First-principles data

amorphous In-Ga oxide (In:Ga = 3:1), O atom (bonded to 4 In; 2.79 Å from the defect) at interstitial H (charge +1; as a hydroxyl; nearest metals In at 2.4 Å, In at 2.4 Å, In at 2.8 Å, In at 2.9 Å and In at 2.9 Å) / LAK on r²SCAN geometries (remark: such values missed their lab check; a learned potential made the glass) / ¹⁷O quadrupole coupling C_Q (eQV_zz/h): -2.17 MHz
O diffusion along the coherent interface of Ir(111) with Ru(0001), 1:1 surface unit cells, twist angle 0°, in-plane strain in Ru of 0.5% and 0.5% / PBEsol (remark: the same calculation in r2SCAN missed its lab check; an idealized interface) / ΔE for moving the solute from its most stable bulk Ir site to the segregation site (negative = downhill): -0.79 eV
monoclinic ZrO2, Y_Zr–F_O center, charge -1, spin 1/2, on the O site with 3 Zr at a mean 2.09 Å, about C1 symmetry, nucleus: Zr with 7 O at 2.05 to 2.30 Å, 3.31 Å from the atom with the most spin / DD-PBE0 on HSE06 geometries (remark: not checked against measurements) / quadrupolar coupling constant of ⁹¹Zr: -21.3 MHz
V_O–2H complex near the interface of a-HfO2 on a-SiO2, 1.5 angstroms inside the SiO2 (amorphous) from interface 1 / HSE06 (remark: one site in one model; includes a wider rearrangement of the stack; not checked against measurements) / binding energy relative to 2 separated H interstitials 4.0 Å deep in amorphous SiO2 (positive for binding), with the Fermi level at the a-HfO2 CBM: -0.43 eV
amorphous In-Ga oxide (In:Ga = 2:1), Ga atom (bonded to 5 O; 3.65 Å from the defect) at interstitial H (charge +1; as a hydroxyl; nearest metals In at 2.6 Å, In at 2.8 Å, In at 2.8 Å, Ga at 3.3 Å and In at 3.6 Å) / r²SCAN (remark: not checked against measurements; a learned potential made the glass; without the cell's charged background, about 0.2 eV higher per unit of positive charge; with the core hole its sign may differ) / Ga 1s XPS binding energy shift (initial-state approximation) referenced to the mean of all Ga sites in the defect-free film: -0.23 eV / initial-state contribution to the Ga 1s binding energy shift, referenced to the same atom with no defect present: 0.20 eV
silanol-terminated SiO2 (α-cristobalite, (101) face) with 4.9 single ≡Si–OH sites per nm², O atom (in H2IO3Si; bonded to O and Si) of the adsorbed product of the step O-SiH2I* + O3 → O-SiHI(OOOH)* (earlier: SiH2I2 binds at O-H and loses I as HI), adsorbate coverage of 0.61 per nm² / r²SCAN ΔSCF on r²SCAN+rVV10 geometries (remark: not checked against measurements; the product may have lower forms) / ΔBE(O 1s) vs. O bonded to O in O3(g): -2.80 eV / initial-state part of the O 1s XPS chemical shift relative to oxygen bonded to one neighboring oxygen in O3 vapor: -1.07 eV / final-state effect on the oxygen 1s core-level shift from oxygen bonded to another O atom in an isolated O3 molecule: -1.73 eV
hydroxylated m-HfO2(-111) with terminal and bridging OH coverages of 2.3 and 2.3 nm⁻², Si atom (in H3OSi; bonded to 2 H and O, and to 2 O of the surface) of the adsorbed product of the step O-SiH2(NHtBu)* + H2O → O-SiH2(OH)* + tBuNH2 (earlier: SiH2(NHtBu)2 binds at O-H and loses NHtBu as tBuNH2), adsorbate coverage of 0.76 per nm² / r²SCAN on r²SCAN+rVV10 geometries (remark: the product may have lower forms) / atoms-in-molecules (AIM) charge on Si in the ground state: 3.01 e / net Bader charge of the core-ionized silicon atom, core-hole charge included: 2.70 e / increase in the adsorbate's Bader electron population with the core hole (an overestimate of the charge transfer): 0.49
Dy-doped rocksalt AlN with 25% of the cation sites substituted, cell and ions relaxed to zero stress, single Al36Dy12N48 SQS cell / r²SCAN+rVV10 (remark: this method missed its lab check) / energy above the wurtzite phase: 368.0 meV per formula unit
aqueous F⁻/NH4⁺ cleavage of the Ge–Ge bond in GeH(OH)2–GeH3, a cluster model for germanium, adduct-free direct pathway, 1 M etchant as a preformed complex, 3 added explicit waters / LC-ωPBE-D3(BJ)/SMD//B3LYP-D4 (remark: this method missed its lab check) / ΔG(separated reactants → reactant complex) at 25 °C: 22.7 kJ mol⁻¹ / relative Gibbs free energy of TS1 (Ge-F bond making, Ge-Ge bond breaking, 25 °C, separated reactants = 0): 135.7 kJ mol⁻¹ / ΔG(INT) relative to isolated reactants (bond cleaved, new group on central atom, T = 25 °C): 127.4 kJ mol⁻¹ / Gibbs energy ΔG of transition state 2 (transfer of hydrogen) relative to the infinitely separated reactants at 25 °C: 138.2 kJ mol⁻¹ / Gibbs free energy of the product complex relative to the separated reactants at 25 °C: 25.0 kJ mol⁻¹
α-Al2O3 [R-3c], La_Al–La_Al center, charge -1, spin 1/2, about C1 symmetry, nucleus: Al with 6 O at 1.80 to 2.06 Å, 3.39 Å from the atom with the most spin / PBEsol on HSE06 geometries (remark: the isotropic part lacks core polarization) / ²⁷Al isotropic hyperfine coupling constant: 56.2 MHz / ²⁷Al anisotropic hyperfine constant b (A∥ = a + 2b): 0.76 MHz
ferroelectric orthorhombic (Pca2_1) Hf0.5Zr0.5O2 with 3.12% uncompensated oxygen vacancies (per O site), uniform cation-plane-crossing switching path through Pbcm (oxygen crosses), (111) film, ε_biax = 0%, one quasirandom Hf16Zr16O62 cell / r²SCAN+rVV10 / V_TS per cation: 32.64 Å3 / calculated band-gap energy (at the transition state): 2.08 eV
ZrAl3 [Pm-3m], V_Al–C_i center / r²SCAN (remark: not checked against measurements) / defect formation energy relative to the lowest-energy C site at the Al-rich limit where a native defect becomes spontaneous: 0.73 eV / defect formation energy relative to the lowest-energy C site at the Zr-rich limit where a native defect becomes spontaneous: 0.28 eV / E_f − E_f,min for C sites at mid-range chemical potentials: 0.50 eV